First-principles data

EAM (force field) gives CuCo2Ni in Pmm2 (+2.25% shear strain between [100] and [001]) a strain energy E_s of 1.126 meV/atom and a shear stress of 1.421 GPa.